DFT results

PET-MAD-S 1.6 (machine-learned potential) predicts that orthorhombic Y2CaTe3 (Immm) has a ΔEf of -1.63 eV/atom.
r2SCAN meta-GGA gives orthorhombic In3AgAu2Y2Ca (Imm2) a ΔEf of -0.74 eV/atom.
PET-OMAD-S (machine-learned potential) gives triclinic Zn2Cu4Si2TeSe7 (P1) a ΔEf of -0.34 eV/atom.
AM05 predicts that BaLa3 (R-3m) has a ΔEf of 0.07 eV/atom.
GGA-PBEsol predicts that cubic AgCd3Ca4 (Im-3m) has a ΔEf of -0.33 eV/atom.
GGA-PBEsol gives FrCuO2 (Cmcm) a ΔEf of -0.99 eV/atom.
MACE-MPA-0 (machine-learned potential) gives orthorhombic Ni4La2AsPN2 (Amm2) a ΔEf of -0.83 eV/atom.
r²SCAN+rVV10 predicts that MnCoPt2Ni2 (P2/m) (remark: doubtful: it includes the strain energy of another functional's geometry) has a ΔEf of -0.21 eV/atom.
PET-OMAD-S (machine-learned potential) gives hexagonal ZnPtZr (P-62m) a ΔEf of -0.84 eV/atom.
PET-OMAD-S+D3(BJ) (machine-learned potential) predicts that trigonal Sn4TiSe10 (P-3m1) has a ΔEf of -0.49 eV/atom.
vdW-DF-cx predicts that tetragonal SnInCo (P4/mbm) (remark: doubtful: it includes the strain energy of another functional's geometry) has a ΔEf of -0.01 eV/atom.
rev-vdW-DF2 gives monoclinic Sn2NbTe2S2Se2 (Cm) (remark: doubtful: it includes the strain energy of another functional's geometry) a ΔEf of -0.40 eV/atom.